Relaxed structures from a DFT study of the reaction O-SiH3* + MeOH → O-SiH2(OMe)* + H2 (co-reactant's ligand exchange; following O-H* + SiH3(NiPr2) → O-SiH3* + HNiPr2; the grafted Si is bonded to one O of the surface) on α-cristobalite SiO2(101) with 4.9 single silanols per nm²

They can include metastable forms, forms that only their symmetry keeps from distorting, and reference structures, such as a clean host or a free molecule. Many lattices were held, and may come from another functional. Learned potentials proposed many of the starting structures, and made any amorphous part.

A slab (1 C, 20 H, 65 O and 33 Si atoms), relaxed in r2SCAN+rVV10 with the first 40 atoms held:
119
Lattice="12.8567 0 0 -2.0524 12.6918 0 0 0 25" pbc="T T F"
H 7.08 2.814 6
H 3.353 5.987 6
H -0.375 9.16 6
H 8.755 12.333 6
H 1.73 0.184 6.474
H 10.859 3.357 6.474
H 7.132 6.53 6.474
H 3.405 9.703 6.474
O 5.86 1.102 7.332
O 2.133 4.275 7.332
O 11.262 7.448 7.332
O 7.535 10.621 7.332
Si 6.589 2.542 7.355
Si 2.862 5.715 7.355
Si -0.866 8.888 7.355
Si 8.264 12.061 7.355
Si 2.254 0.295 7.843
O 9.267 0.518 7.774
Si 11.383 3.467 7.843
O 5.539 3.691 7.774
Si 7.656 6.64 7.843
O 1.812 6.864 7.774
Si 3.929 9.813 7.843
O 10.941 10.037 7.774
O 0 2.816 7.898
O 9.129 5.989 7.898
O 5.402 9.162 7.898
O 1.675 12.335 7.898
Si 5.232 0.017 8.345
O 2.383 1.84 8.29
Si 1.505 3.19 8.345
O 11.512 5.013 8.29
Si 10.634 6.363 8.345
O 7.785 8.186 8.29
Si 6.907 9.536 8.345
O 4.058 11.358 8.29
O 7.806 2.577 8.414
O 4.078 5.75 8.414
O 0.351 8.923 8.414
O 9.481 12.096 8.414
Si 10.775 11.238 8.849
Si 9.109 1.72 8.854
O 10.408 2.678 8.864
Si 5.379 4.893 8.855
O 6.681 5.848 8.865
Si 1.651 8.065 8.853
O 2.954 9.021 8.867
O -0.772 12.186 8.868
O 5.229 0.627 9.845
O 1.53 3.845 9.814
O 10.669 7.012 9.82
O 6.941 10.178 9.821
O 10.525 10.662 10.336
O 8.94 1.148 10.356
O 5.194 4.33 10.361
O 1.456 7.491 10.352
O 0.141 2.129 11.229
O 9.214 5.33 11.213
O 5.469 8.514 11.218
Si 4.608 0.41 11.321
Si 0.876 3.574 11.257
Si 9.993 6.75 11.255
Si 6.265 9.926 11.257
O 1.748 11.694 11.342
O -0.179 4.753 11.594
O 8.965 7.946 11.593
O 5.253 11.138 11.587
O 3.609 1.628 11.676
Si 9.427 1.363 11.889
Si 5.676 4.545 11.895
Si 1.928 7.68 11.89
Si 11.043 10.834 11.858
O -0.348 10.176 11.993
O 10.904 0.765 12.141
O 7.149 3.934 12.138
O 3.409 7.085 12.123
O 9.53 2.929 12.271
O 5.797 6.113 12.275
O 2.031 9.24 12.301
O -1.654 12.389 12.266
O 5.795 0.416 12.42
Si 12.462 1.103 12.376
O 2.045 3.642 12.366
Si 8.698 4.307 12.367
O 11.151 6.762 12.387
Si 4.95 7.484 12.364
O 7.421 9.933 12.389
Si 1.161 10.597 12.376
Si -0.394 5.882 12.738
Si 8.736 9.062 12.747
O 8.379 0.575 12.831
Si 3.351 2.783 12.792
O 0.886 6.869 12.828
O 10.012 10.054 12.836
Si 5.073 12.247 12.758
O 4.634 3.771 12.858
O -0.138 1.795 13.829
O 8.931 5.018 13.819
O 5.154 8.204 13.817
O 1.223 11.206 13.864
H 0.786 1.806 14.131
O 2.937 2.163 14.225
H 9.84 4.975 14.153
O -0.754 5.163 14.156
H 6.057 8.179 14.166
O 8.388 8.327 14.158
H 4.924 10.55 14.205
O 4.882 11.515 14.193
H -0.379 4.288 14.315
H 8.709 7.423 14.273
H 3.493 1.485 14.674
Si 1.687 11.404 15.401
O 4.282 0.263 15.519
H 6.292 0.659 15.833
H 2.756 10.464 15.793
H 0.492 11.243 16.254
C 5.347 0.691 16.378
H 5.129 1.711 16.698
H 5.423 0.051 17.261

A slab (1 C, 20 H, 65 O and 33 Si atoms), relaxed in r2SCAN+rVV10 with the first 40 atoms held:
119
Lattice="12.8567 0 0 -2.0524 12.6918 0 0 0 25" pbc="T T F"
H 7.08 2.814 6
H 3.353 5.987 6
H -0.375 9.16 6
H 8.755 12.333 6
H 1.73 0.184 6.474
H 10.859 3.357 6.474
H 7.132 6.53 6.474
H 3.405 9.703 6.474
O 5.86 1.102 7.332
O 2.133 4.275 7.332
O 11.262 7.448 7.332
O 7.535 10.621 7.332
Si 6.589 2.542 7.355
Si 2.862 5.715 7.355
Si -0.866 8.888 7.355
Si 8.264 12.061 7.355
Si 2.254 0.295 7.843
O 9.267 0.518 7.774
Si 11.383 3.467 7.843
O 5.539 3.691 7.774
Si 7.656 6.64 7.843
O 1.812 6.864 7.774
Si 3.929 9.813 7.843
O 10.941 10.037 7.774
O 0 2.816 7.898
O 9.129 5.989 7.898
O 5.402 9.162 7.898
O 1.675 12.335 7.898
Si 5.232 0.017 8.345
O 2.383 1.84 8.29
Si 1.505 3.19 8.345
O 11.512 5.013 8.29
Si 10.634 6.363 8.345
O 7.785 8.186 8.29
Si 6.907 9.536 8.345
O 4.058 11.358 8.29
O 7.806 2.577 8.414
O 4.078 5.75 8.414
O 0.351 8.923 8.414
O 9.481 12.096 8.414
Si 9.109 1.721 8.85
Si 5.379 4.892 8.849
Si 10.773 11.238 8.848
O 10.409 2.678 8.863
O 6.68 5.849 8.865
Si 1.651 8.066 8.854
O 2.953 9.022 8.867
O -0.772 12.185 8.869
O 1.538 3.828 9.824
O 10.681 7.017 9.816
O 6.912 10.18 9.825
O 5.254 0.616 9.851
O 8.939 1.154 10.349
O 5.195 4.293 10.338
O 10.503 10.664 10.333
O 1.464 7.494 10.357
O 0.137 2.109 11.229
O 9.224 5.331 11.19
Si 10.006 6.748 11.249
Si 4.616 0.374 11.315
Si 0.883 3.547 11.265
O 5.464 8.536 11.261
Si 6.265 9.947 11.283
O 1.742 11.666 11.292
O -0.158 4.734 11.611
O 8.978 7.94 11.591
O 3.617 1.601 11.662
O 5.272 11.161 11.651
Si 9.43 1.376 11.877
Si 5.698 4.527 11.859
Si 1.939 7.675 11.896
O -0.356 10.154 11.943
Si 11.034 10.82 11.851
O 10.896 0.744 12.12
O 7.17 3.912 12.102
O 3.416 7.078 12.137
O 9.572 2.944 12.248
O 5.813 6.098 12.197
Si 8.713 4.305 12.343
O 2.02 9.235 12.324
Si 1.142 10.59 12.34
O -1.656 12.373 12.272
Si 12.449 1.08 12.369
O 2.045 3.584 12.39
O 11.165 6.748 12.381
Si 4.966 7.462 12.373
O 7.448 9.935 12.385
O 5.751 0.353 12.468
Si -0.383 5.871 12.744
Si 8.745 9.05 12.75
O 8.36 0.644 12.825
Si 3.386 2.763 12.767
O 4.656 3.76 12.831
O 0.896 6.86 12.835
O 10.028 10.034 12.844
Si 5.09 12.273 12.827
O -0.175 1.775 13.828
O 8.92 5.025 13.795
O 1.152 11.25 13.814
O 5.17 8.069 13.864
H 6.08 8.244 14.144
H 0.726 1.725 14.177
O 3.04 2.136 14.231
H 9.817 4.969 14.157
O -0.735 5.161 14.168
H 8.67 7.383 14.242
O 8.398 8.306 14.155
H -0.391 4.271 14.311
O 5.071 11.651 14.305
H 4.431 10.987 14.614
H 3.714 1.604 14.668
H 2.033 8.472 15.026
Si 1.75 11.337 15.32
O 2.976 10.274 15.533
H 2.35 12.673 15.516
H 3.658 8.351 15.722
C 2.711 8.881 15.781
H 0.657 11.066 16.275
H 2.269 8.76 16.773

A slab (1 C, 20 H, 65 O and 33 Si atoms), relaxed in r2SCAN+rVV10 with the first 40 atoms held:
119
Lattice="12.8567 0 0 -2.0524 12.6918 0 0 0 25" pbc="T T F"
H 7.08 2.814 6
H 3.353 5.987 6
H -0.375 9.16 6
H 8.755 12.333 6
H 1.73 0.184 6.474
H 10.859 3.357 6.474
H 7.132 6.53 6.474
H 3.405 9.703 6.474
O 5.86 1.102 7.332
O 2.133 4.275 7.332
O 11.262 7.448 7.332
O 7.535 10.621 7.332
Si 6.589 2.542 7.355
Si 2.862 5.715 7.355
Si -0.866 8.888 7.355
Si 8.264 12.061 7.355
Si 2.254 0.294 7.843
O 9.266 0.518 7.774
Si 11.383 3.467 7.843
O 5.539 3.691 7.774
Si 7.656 6.64 7.843
O 1.812 6.864 7.774
Si 3.929 9.813 7.843
O 10.942 10.037 7.774
O 0 2.816 7.898
O 9.129 5.989 7.898
O 5.402 9.162 7.898
O 1.675 12.335 7.898
Si 5.232 0.017 8.345
O 2.383 1.84 8.29
Si 1.505 3.19 8.345
O 11.512 5.013 8.29
Si 10.634 6.363 8.345
O 7.785 8.186 8.29
Si 6.907 9.536 8.345
O 4.058 11.358 8.29
O 7.806 2.577 8.414
O 4.078 5.75 8.414
O 0.351 8.923 8.414
O 9.48 12.096 8.414
Si 9.109 1.719 8.855
O 10.409 2.677 8.865
Si 5.379 4.893 8.856
O 6.681 5.849 8.866
Si 1.651 8.066 8.854
O 2.954 9.022 8.868
Si 10.776 11.238 8.85
O -0.772 12.187 8.869
O 5.226 0.624 9.847
O 1.527 3.847 9.813
O 10.667 7.012 9.82
O 6.945 10.181 9.819
O 10.529 10.663 10.338
O 8.94 1.149 10.357
O 5.195 4.332 10.362
O 1.458 7.493 10.354
O 0.13 2.137 11.232
O 9.206 5.337 11.216
O 5.46 8.523 11.212
Si 4.602 0.415 11.323
Si 0.868 3.581 11.255
Si 9.988 6.756 11.254
Si 6.259 9.934 11.251
O 1.736 11.703 11.352
O -0.184 4.763 11.59
O 8.962 7.956 11.588
O 5.251 11.15 11.57
O 3.61 1.641 11.674
Si 9.422 1.366 11.891
Si 5.672 4.554 11.897
Si 1.925 7.687 11.893
Si 11.039 10.84 11.863
O -0.353 10.183 12.013
O 10.899 0.77 12.15
O 7.143 3.942 12.15
O 3.406 7.094 12.134
O 9.522 2.933 12.269
O 5.793 6.123 12.27
O 2.026 9.247 12.302
O -1.66 12.397 12.266
O 5.789 0.419 12.424
Si 12.457 1.11 12.38
O 2.038 3.651 12.364
Si 8.694 4.313 12.371
O 11.144 6.77 12.388
Si 4.948 7.495 12.363
O 7.411 9.94 12.387
Si 1.157 10.604 12.389
Si -0.4 5.89 12.736
Si 8.727 9.07 12.743
O 8.372 0.579 12.833
Si 3.345 2.794 12.789
O 0.88 6.876 12.828
O 10.001 10.064 12.836
Si 5.068 12.248 12.753
O 4.627 3.784 12.86
O -0.139 1.799 13.834
O 8.933 5.019 13.824
O 5.161 8.217 13.814
O 1.233 11.205 13.879
H 0.786 1.813 14.132
O 2.929 2.173 14.221
H 9.845 4.981 14.152
O -0.761 5.171 14.154
H 6.068 8.193 14.157
O 8.373 8.333 14.152
H 4.923 10.527 14.17
O 4.882 11.492 14.177
H -0.371 4.305 14.324
H 8.707 7.436 14.276
H 3.493 1.507 14.678
Si 1.706 11.446 15.408
O 4.325 0.297 15.491
H 5.986 1.499 15.601
H 2.766 10.507 15.825
C 5.486 0.739 16.205
H 0.506 11.33 16.26
H 4.124 12.603 16.37
H 5.181 1.176 17.159

A slab (1 C, 20 H, 65 O and 33 Si atoms), relaxed in r2SCAN+rVV10 with the first 40 atoms held:
119
Lattice="12.8567 0 0 -2.0524 12.6918 0 0 0 25" pbc="T T F"
H 7.08 2.814 6
H 3.353 5.987 6
H -0.375 9.16 6
H 8.755 12.333 6
H 1.73 0.184 6.474
H 10.859 3.357 6.474
H 7.132 6.53 6.474
H 3.405 9.703 6.474
O 5.86 1.102 7.332
O 2.133 4.275 7.332
O 11.262 7.448 7.332
O 7.535 10.621 7.332
Si 6.589 2.542 7.355
Si 2.862 5.715 7.355
Si -0.866 8.888 7.355
Si 8.264 12.061 7.355
Si 2.254 0.294 7.843
O 9.266 0.518 7.774
Si 11.383 3.467 7.843
O 5.539 3.691 7.774
Si 7.656 6.64 7.843
O 1.812 6.864 7.774
Si 3.929 9.813 7.843
O 10.942 10.037 7.774
O 0 2.816 7.898
O 9.129 5.989 7.898
O 5.402 9.162 7.898
O 1.675 12.335 7.898
Si 5.232 0.017 8.345
O 2.383 1.84 8.29
Si 1.505 3.19 8.345
O 11.512 5.013 8.29
Si 10.634 6.363 8.345
O 7.785 8.186 8.29
Si 6.907 9.536 8.345
O 4.058 11.358 8.29
O 7.806 2.577 8.414
O 4.078 5.75 8.414
O 0.351 8.923 8.414
O 9.48 12.096 8.414
Si 9.109 1.72 8.855
O 10.409 2.678 8.865
Si 5.379 4.893 8.856
O 6.681 5.848 8.865
Si 1.651 8.065 8.854
O 2.954 9.022 8.867
Si 10.775 11.238 8.85
O -0.772 12.187 8.868
O 5.224 0.624 9.847
O 1.525 3.848 9.812
O 10.667 7.012 9.82
O 6.948 10.18 9.819
O 10.53 10.664 10.339
O 8.942 1.151 10.358
O 5.194 4.333 10.362
O 1.457 7.493 10.354
O 0.135 2.136 11.234
O 9.21 5.335 11.215
O 5.46 8.523 11.212
Si 4.603 0.414 11.324
Si 0.869 3.582 11.255
Si 9.989 6.756 11.254
Si 6.262 9.933 11.251
O 1.737 11.703 11.357
O -0.186 4.761 11.592
O 8.96 7.953 11.587
O 5.254 11.151 11.567
O 3.612 1.64 11.678
Si 9.424 1.367 11.893
Si 5.673 4.554 11.897
Si 1.925 7.685 11.893
Si 11.039 10.84 11.864
O -0.352 10.183 12.014
O 7.145 3.941 12.145
O 3.407 7.093 12.131
O 10.901 0.773 12.151
O 9.523 2.934 12.274
O 5.795 6.123 12.27
O 2.026 9.245 12.303
O -1.66 12.396 12.269
O 5.793 0.418 12.422
Si 12.46 1.111 12.383
O 2.041 3.654 12.361
Si 8.694 4.313 12.37
O 11.145 6.771 12.387
Si 4.948 7.494 12.362
O 7.412 9.937 12.388
Si 1.158 10.602 12.393
Si -0.4 5.889 12.737
Si 8.728 9.066 12.743
O 8.375 0.578 12.834
Si 3.346 2.796 12.79
O 0.881 6.873 12.828
O 10.002 10.06 12.835
Si 5.071 12.247 12.75
O 4.63 3.784 12.862
O -0.136 1.8 13.836
O 8.929 5.024 13.822
O 5.162 8.217 13.813
O 1.23 11.198 13.885
H 0.79 1.815 14.133
O 2.926 2.178 14.222
H 9.84 4.985 14.153
O -0.762 5.171 14.155
H 6.068 8.188 14.156
O 8.378 8.326 14.152
H 4.935 10.524 14.167
O 4.885 11.489 14.172
H -0.382 4.3 14.321
H 8.699 7.422 14.265
H 3.493 1.509 14.672
Si 1.734 11.451 15.403
O 4.354 0.303 15.458
H 5.994 1.531 15.558
H 2.8 10.513 15.808
C 5.507 0.767 16.169
H 0.551 11.345 16.28
H 4.158 12.643 16.337
H 5.198 1.206 17.121
